DFT results

Q: What does r2SCAN+rVV10 give for C7H6BFO3 [No. 2]?
A: The main component V_zz of the EFG tensor at B is 2.95 ×10²¹ V/m², the boron electric field gradient (EFG) asymmetry parameter is 0.21, the size of the B NMR quadrupolar coupling C_Q is 2.89 MHz, the highest B NQR frequency is 1.46 MHz, the main component V_zz of the EFG tensor at F is 27.2 ×10²¹ V/m² and the fluorine electric field gradient (EFG) asymmetry parameter is 0.20.

Q: What does r2SCAN+rVV10 give for Ag2 Br6 Cs2 Sr1 [No. 12]?
A: The main component V_zz of the EFG tensor at Sr is 3.14 ×10²¹ V/m², the strontium electric field gradient (EFG) asymmetry parameter is 0.74, the size of the Sr NMR quadrupolar coupling C_Q is 23.2 MHz and the highest Sr NQR frequency is 3.69 MHz.